Calculated properties

crystal & space group & functional & result \\
\hline
tetragonal ordered GaP0.8Sb0.2 & I-4m2 & DFT-PBEsol & transverse speed of sound in a polycrystal 3.188 km/s; elastic Debye temperature 378.2 K \\
NaLiBe2Sb2 & P-3m1 & DFT-PBEsol & elastic constant C13 12.90 GPa; elastic constant C33 44.91 GPa; elastic constant C44 12.36 GPa; Poisson's ratio (Hill average) 0.237; longitudinal speed of sound in a polycrystal 4.139 km/s; transverse speed of sound in a polycrystal 2.430 km/s \\